Calculations on C10H6Cl2N2S2 (space group P-1) (at 1 GPa) with HSE06+D3 yield a conduction-band effective mass of 0.92 m_e.

With GLLB-SC, we obtain for R-niobia a conduction-band effective mass of 0.77 m_e. Measurements on Nb2O5 (α) find an electron mass of 4 m_e (oxygen-deficient, n-type, Seebeck effect).

With HSE, we obtain for Sr$_{5}$N$_{2}$Se$_{2}$ (space group C2/m) (P = 8 GPa) a conduction-band effective mass of 0.29 m_e.

Calculations on Mg7Se5Te2 (space group R3m) (+2% uniaxial strain along [11-20]) with r²SCAN yield a conduction-band effective mass of 0.22 m_e.

With GGA-PBEsol, we obtain for PbGe2Si3N8 (space group Pm) a conduction-band effective mass of 0.44 m_e.

With HSE06+D3, we obtain for C4H8N2O2Se (space group P-1) (-3% uniaxial strain along [010]) (remark: doubtful: the differences between the cells may be largely numerical noise or rounding) a conduction-band effective mass of 3.10 m_e.

Calculations on LiSr2AuO4 (space group P4/mmm) (+2% biaxial strain in the (001) plane, other dimensions held) with HSE yield a conduction-band effective mass of 0.88 m_e.

Calculations on C$_{4}$H$_{5}$N$_{2}$O$_{3}$P (space group P2$_{1}$/c) (P = 4 GPa) with rVV10 yield a conduction-band effective mass of 2.12 m_e.

Calculations on CsHgScF$_{6}$ (space group P312) with LDA yield a conduction-band effective mass of 0.88 m_e.

Calculations on β-trilithium nitride (space group P6$_{3}$/mmc) with GGA-PBEsol yield a conduction-band effective mass of 0.33 m_e.

Calculations on SrIn$_{2}$SnO$_{6}$ (space group R-3) with MS1 yield a conduction-band effective mass of 0.34 m_e.

Calculations on Cd$_{3}$ZnHg$_{2}$O$_{6}$ (space group C2/c) with AK13 yield a conduction-band effective mass of 0.48 m_e.